Formula; Space group; System; Theory; Remark; Result
amorphous In-Zn oxide (In:Zn = 5:1); -; "O atom (bonded to 3 In; to 4 In without the defect; 2.80 Å from the defect) at interstitial H (charge -1; as H on metal; nearest metals In at 1.7 Å, In at 2.5 Å, In at 3.1 Å, In at 3.3 Å and In at 3.4 Å)"; r2SCAN meta-GGA; "not checked against measurements; a learned potential made the glass; usually not the lowest form at this charge; includes a lasting rearrangement of the glass; without the cell's charged background, about 0.2 eV higher per unit of positive charge; with the core hole its sign may differ"; "ΔEB(O 1s, initial state) with respect to the pristine-film O average -0.51 eV; initial-state O 1s core-level shift (CLS) from the same atom's binding energy in the pristine structure -0.56 eV"
InP; F-43m; Al on In's site at the P core of the 90° Shockley partial, Burgers vector 1/6⟨112⟩, line along ⟨110⟩, glide plane (111), core structure: glide set, with the double-period reconstruction, one defect per 16.7 Å of line; HSE06 on r2SCAN geometries; the same calculation in r2SCAN missed its lab check in Si; dislocation binding energy of the defect with charge 0, positive if attractive 0.20 eV
additional He atom in a-Ti₃₅Al₁₅N₅₀; -; mean of per-cell values, not corrected for tunneling; RPBE + harmonic transition-state theory on rescaled r2SCAN geometries and vibrations; "not checked against measurements; the glass itself settled at a site, which makes this unsure; leaves out a cell with no converged saddle; for H in metallic glasses such barriers are mostly above the measured ones; a learned potential made the glass; may be off by several orders of magnitude"; "decimal logarithm of diffusivity D in m²·s⁻¹ at T = 25 °C -39.4; decimal logarithm of diffusivity D in m²·s⁻¹ at T = 100 °C -32.8; decimal logarithm of diffusivity D in m²·s⁻¹ at T = 400 °C -21.1"
cubic OsAl; Pm3̄m, No. 221; Ar at a vacancy trap on the Al sublattice, Ar–vacancy complex with 7 Al and 4 Os neighbours plus one Os-on-Al antisite, vacancy formation included, μ_Ar = Ar gas, μ_Al = pure Al; r2SCAN meta-GGA; not checked against measurements; "solution energy E_sol excluding zero-point energy 9.44 eV; ZPE-corrected solution energy 9.48 eV"